{"formula": "beryllium diphosphide", "sg": "P41212, tetragonal", "xc": "r²SCAN", "stiffness coefficient c11 [GPa]": 162, "stiffness coefficient c12 [GPa]": 62.5, "stiffness coefficient c13 [GPa]": 46.2, "stiffness coefficient c33 [GPa]": 155, "stiffness coefficient c44 [GPa]": 68.6, "stiffness coefficient c66 [GPa]": 91.0}
{"formula": "intermetallic Ti6CuGa5", "sg": "Cmmm, orthorhombic", "xc": "r²SCAN", "stiffness coefficient c11 [GPa]": 186, "stiffness coefficient c12 [GPa]": 83.5, "stiffness coefficient c13 [GPa]": 101, "stiffness coefficient c22 [GPa]": 188, "stiffness coefficient c23 [GPa]": 105, "stiffness coefficient c33 [GPa]": 173}
{"formula": "LiC3O3N3H3Cl", "sg": "R3m, rhombohedral", "xc": "r2SCAN+rVV10", "stiffness coefficient c11 [GPa]": 90.4, "stiffness coefficient c12 [GPa]": 60.6, "stiffness coefficient c13 [GPa]": 7.0, "stiffness coefficient c33 [GPa]": 31.2, "stiffness coefficient c44 [GPa]": 0.0, "stiffness coefficient c14 [GPa]": -2.0}
{"formula": "intermetallic TaCu", "sg": "P4/nmm, tetragonal", "xc": "r²SCAN", "stiffness coefficient c11 [GPa]": 238, "stiffness coefficient c12 [GPa]": 183, "stiffness coefficient c13 [GPa]": 151, "stiffness coefficient c33 [GPa]": 239, "stiffness coefficient c44 [GPa]": 77.7, "stiffness coefficient c66 [GPa]": 11.8}
{"formula": "Sr2Ir4Ge3As", "sg": "P-4m2, tetragonal", "xc": "r²SCAN", "stiffness coefficient c11 [GPa]": 194, "stiffness coefficient c12 [GPa]": 119, "stiffness coefficient c13 [GPa]": 106, "stiffness coefficient c33 [GPa]": 190, "stiffness coefficient c44 [GPa]": 57.6, "stiffness coefficient c66 [GPa]": 51.4}
{"formula": "HfZr6Zn2", "sg": "P-1", "xc": "r²SCAN", "stiffness coefficient c11 [GPa]": 151, "stiffness coefficient c12 [GPa]": 72.5, "stiffness coefficient c13 [GPa]": 65.5, "stiffness coefficient c22 [GPa]": 135, "stiffness coefficient c23 [GPa]": 66.8, "stiffness coefficient c33 [GPa]": 166}
{"formula": "Ba4BiI5", "sg": "Immm", "xc": "r2SCAN+rVV10", "stiffness coefficient c44 [GPa]": 4.5, "stiffness coefficient c55 [GPa]": 8.6, "stiffness coefficient c66 [GPa]": 17.0}
{"formula": "intermetallic HfTaCr", "sg": "Imma, orthorhombic", "xc": "r²SCAN", "stiffness coefficient c44 [GPa]": 59.2, "stiffness coefficient c55 [GPa]": 39.6, "stiffness coefficient c66 [GPa]": 55.8}